Calculated properties

According to HSE06, a Cu-on-Sn substitution in SnTi₃ in Pm3̄m (1 in 8) has a D(E) averaged from about 0.4 eV below to about 0.4 eV above E_F of 0.913 states/eV per atom.

According to r²SCAN+D3(BJ), PtTa2S4Se2 in C2/m has a calculated bandgap energy of 0.0 eV.

At the SevenNet-l3i5 (machine-learned potential) level, a neutral O monovacancy (site 3 of 4) in Ti₅Ba₂O₉ in P4/mmm (32-atom cell, from the pure elements) shows an energy of formation of 5.3 eV.

At the r²SCAN+rVV10 level, Sb substituting for Pd in TaPd2 in Immm (1 in 18) shows a D(E) averaged from about 0.4 eV below to about 0.4 eV above E_F of 0.499 states/eV per atom.

According to r2SCAN, Al₈HgAg₁₅ in C2/m has a lattice parameter a of 10.02 Å and a c-axis length of 7.717 Å.

At the optB86b-vdW level, a neutral Br vacancy in SbSBr in C2/m (36-atom cell) shows a calculated largest E_g near the Fermi energy of 1.114 eV and a calculated occupied-unoccupied gap of 0.000 eV. In the lab, undoped SbSBr (Pnma) shows an optical gap of 2.2 eV (approximate, light absorption).

According to SCAN+rVV10, the (10-10) surface of YPd2Si in P63/mmc (3.7 Å film) (remark: doubtful: it includes the strain energy of another functional's geometry) has a surface energy per unit area of 2.0 J m⁻².

At the PBEsol level, a neutral Cl vacancy (2-fold site) in OsCl4 in Cmmm (30-atom cell, Os-rich) (remark: doubtful: it includes the strain energy of another functional's geometry) shows an energy of formation of 2.6 eV.